First-principles data

A Ni-for-Cu substitution in ZrRh₂Cu in Fm3̄m (1 in every 8 substituted) was studied in r²SCAN, where its a-axis length equals 6.215 angstrom, its average of the 8 shortest interatomic distances from the doping site equals 2.662 angstrom and its change in average atomic volume equals -0.071 %. Within r²SCAN+D4, a S-for-O substitution in ZnAl₂O₄ spinel in Fd3̄m (1 in every 16 substituted) is found to have a ΔE_sub of 4.88 eV. A neutral Pt-on-Y antisite in YRhPt₂ in P4/mmm (supercell size: 32 atoms, reference: pure elements) was studied in r²SCAN+SOC (remark: doubtful: it includes the strain energy of another functional's geometry), where its defect formation energy equals 3.66 eV. Within GGA-PBEsol, a Ni-for-Sb substitution (3-fold site) in Sb₄Te₃ in R3̄m (1 in every 16 substituted) is found to have an a-axis length of 4.231 angstrom, a unit-cell parameter c of 39.87 angstrom, an average of the 3 shortest interatomic distances from the doping site of 2.613 angstrom and a change in average atomic volume of -4.829 %. Within r²SCAN, a neutral native Ag interstitial in Ca₄MgAg in P4/mmm (24 atoms per supercell) is found to have a greatest distance moved by any host atom of 0.374 angstrom. A (112̄0) slab of CoNi₃Cu₄ in R3m (6.2-Å-thick slab) was studied in r²SCAN, where its theoretical band gap E_g equals 0.00 eV. A (110) slab of Cu₈Sn in I4/mmm (11.0-Å-thick slab) was studied in r²SCAN, where its surface energy σ equals 1.83 J m⁻². Within SevenNet-l3i5 (machine-learned potential), TiNi₂Te₃ in P2₁/m (remark: doubtful: it includes the strain energy of another functional's geometry) is found to have a formation energy of -0.50 eV/atom. A (100) slab of BaMnPF in P4/nmm (5.9-Å-thick slab) was studied in LDA (remark: doubtful: it includes the strain energy of another functional's geometry), where its surface energy σ equals 0.58 J m⁻². A (101) slab of YSc₄Pd₅ in P4/mmm (13.0-Å-thick slab) was studied in GGA-PBEsol, where its surface energy σ equals 1.68 J m⁻². Within HSE, a (010) slab of OsTe₂ in Pnnm (6.4-Å-thick slab) is found to have a theoretical band gap E_g of 0.55 eV. A (112̄0) surface slab of LaAl₂Ge₂ (thickness of about 8 Å, with substitution of the outermost La by Sr) was studied in GGA-PBEsol, where its density of states within about 0.2 eV of the Fermi energy equals 0.494 states/eV per atom. Within r²SCAN, Cs2K3CuBi2 in R3m is found to have a cell volume per atom of 40.7 A^3/atom. Within r²SCAN-L, a neutral vacancy on the Zr sublattice in ordered Hf₁.₅Zr₀.₅CTe in P3m1 (32 atoms per supercell) is found to have a density of states within about 0.4 eV of the Fermi energy of 0.281 states/eV per atom. Within r²SCAN, a free-standing 2D crystal of ZrSn₂Se₆ in R3̄ (2-layer) is found to have an IP of 6.42 eV. Within PET-OMat-S (machine-learned potential), Sn substituting for Hf (4-fold site) in Hf3Ge2 in P4/mbm (1 in 18) is found to have a ΔE_sub of 1.86 eV. Within PET-OMat-S (machine-learned potential), the (101) surface of Au2Sn in I4/mmm (17.0 Å film) is found to have a surface energy σ of 0.55 J m⁻². Mg₂Ir₃Zn₆ in C2/m was studied in r²SCAN, where its a-axis length equals 8.869 angstrom, its b equals 3.710 angstrom, its unit-cell parameter c equals 9.743 angstrom, its calculated density equals 10.81 g/cm³, its average nearest-neighbor distance equals 2.618 angstrom and its angle between the a and c axes of the conventional cell equals 102.8 °. Within GGA-PBEsol, a neutral H interstitial in Mg10LaPd2 in P-1 (26-atom cell, from the pure elements) (remark: doubtful: it relaxed to a cell whose proportions differ from the given one's by over 8%) is found to have a defect formation energy of -0.33 eV. Within r²SCAN, Rb5ClI4 in Immm is found to have a formation energy of -1.91 eV/atom. Within optPBE-vdW, the (010) surface of InGa2As2Sb in Cm (6.3 Å film) is found to have an IP of 5.04 eV. Within r²SCAN, a (100) slab of Zr₂MoN₃ in C2/m (11.4-Å-thick slab) is found to have a WF of 3.62 eV. In the lab, undoped Ca2Sb2O7 (weberite, Imma) shows a band gap of 3.9 eV. Ir substituting for Sb (site 1 of 2) in Ca2Sb2O7 in Imma (1 in 8) was studied in HSE, where its theoretical largest energy gap near the Fermi level equals 2.289 eV, its theoretical electronic gap between occupied and empty levels equals 2.289 eV and its net magnetic moment of the simulation cell (spin only) equals 2 Bohr magnetons. Within SevenNet-0 (machine-learned potential), YCoGa in P6̄2m is found to have a lowest q = 0 optical phonon frequency ν_opt (minus sign if imaginary) of 101.7 cm-1.